Crystal & Symmetry & Theory & Remark & Mixing energy relative to Hf₂AlN and Hf₂AlC in the R-3m structure [meV atom⁻¹] \\
\hline
Hf6Al3CN2 & C2/m & optB88-vdW & doubtful: it includes the strain energy of another functional's geometry & -22.64 \\